| formula | symmetry | system | method | density of states within about 0.4 eV of the Fermi level [states/eV per atom] |
|---|---|---|---|---|
| orthorhombic Sr2AgGa4Ge3 | C222 | Si dopant on a Ga site (Si_Ga) (site 2 of 3), 1 in 12 | BEEF-vdW | 0.340 |
| trigonal BaMoSbO6 | P312 | neutral Sb self-interstitial (Sb_i), 27-atom cell | SCAN+rVV10 | 0.167 |